Simulation summary

MS0 predicts that MoGe<sub>2</sub> (molybdenum digermanide) (P6<sub>2</sub>22, hexagonal) has a ΔE<sub>f</sub> of -0.18 eV atom⁻¹.

DFT (PBEsol) gives TaNi<sub>2</sub>Si<sub>2</sub> (I4/mmm, tetragonal) a ΔE<sub>f</sub> of -0.58 eV atom⁻¹.

HSE06 hybrid DFT gives RbNS3 (R3m) (remark: doubtful: it relaxed to a cell whose proportions differ from the given one's by over 8%) a ΔE<sub>f</sub> of 0.04 eV atom⁻¹.

RPA@r²SCAN gives Ti2Mo2CN3 (Imm2) a ΔE<sub>f</sub> of -0.85 eV atom⁻¹.

WC predicts that InAlPAs (P3m1, trigonal) has a ΔE<sub>f</sub> of -0.34 eV atom⁻¹.

r2SCAN meta-GGA predicts that MoZr<sub>2</sub>TiN<sub>4</sub> (Cmmm, orthorhombic) has a ΔE<sub>f</sub> of -1.50 eV atom⁻¹.

SevenNet-0 (machine-learned potential) predicts that Hf4ZnP (I422) has a ΔE<sub>f</sub> of -0.57 eV atom⁻¹.

HSE06 hybrid DFT predicts that SrMg<sub>2</sub>PtGa (I4mm, tetragonal) (remark: doubtful: it includes the strain energy of another functional's geometry) has a ΔE<sub>f</sub> of -0.60 eV atom⁻¹.